Simulation summary

When an O atom (neighbours In at 2.08 Å (which has 6 O), In at 2.14 Å (5 O), In at 2.15 Å (5 O), In at 2.63 Å (5 O); 2.65 Å from the defect) at an O vacancy (charge 0; the missing O was bonded to 3 In; nearest metals In at 1.8 Å, In at 1.8 Å, In at 2.1 Å, Ga at 3.6 Å and Zn at 3.7 Å) in a-InGaZnO (In:Ga:Zn = 3:1:2) (1 eV broadening, energy scale calibrated to ZnO's measured peak) is calculated with r2SCAN with a full core hole (remark: such values missed their lab check; a learned potential made the glass), the leading-edge position of the O K-edge XAS at σ_abs = 0.25 Mb is 531.10 eV, the O K-edge absorption centroid position in the 528–548 eV window is 538.20 eV, the O K-edge XAS peak position (1st of 2 peaks) is 533.0 eV and the hν at the 2nd of 2 O K-edge absorption maxima is 535.9 eV. When TiO2 (anatase, 16 f.u.) with Ti partially replaced by 1 Al and 1 V (lowest arrangement found, stress-free, space group P1, the ideal anatase cell's axes a ≤ b) is calculated with r2SCAN+rVV10 (remark: this method missed its lab check; the cell is polar, so this may be a frozen ferroelectric's response), the soft-mode wavenumber along a is 212 1/cm, the polar soft-mode frequency ωSM along b is 263 1/cm, the polar soft-mode frequency ωSM along c is 333 1/cm, the relative contribution of the soft mode to the lattice dielectric constant along a is 0.12, the relative weight of the soft mode in the phonon part of the permittivity (E ∥ b) is 0.39 and the ratio of the soft-mode dielectric strength to the ionic permittivity along c is 0.10. When HfO2 in space group Pca2₁ (No. 29) ((111) film at -3% biaxial strain) is calculated with DFT-LDA (remark: not checked against measurements), the orientationally averaged static dielectric constant, clamped cell is 20.0, the static relative permittivity εr along the film normal at constant strain is 21.7, the ε∞ (mean) is 5.19, the low-frequency dielectric constant along [100], the long axis, at constant strain is 17.7, the low-frequency dielectric constant along [010], clamped cell is 21.5 and the clamped static relative permittivity along the polar axis c is 20.6. We ran r2SCAN+rVV10 on a surface Ru atom (bonded to H and 9 Ru, and to Si of the adsorbate; 0.1 Å above the adsorbate-free surface's top heavy atom; one of 2 alike) beside reacted SiH2(NEt2)2 (split into C8H20N2Si (on Ru) and 2 × H (on Ru)) on clean Ru(0001) (coverage 0.63 per nm²) (remark: other products may be lower) and found that its bond distance R(Ru–H) is 1.81 angstrom, its min. Ru-Ru bond distance is 2.63 angstrom, its d_max(Ru–Ru) is 2.77 angstrom and its distance from surface Ru to the bonded Si atom of the adsorbate is 2.36 angstrom.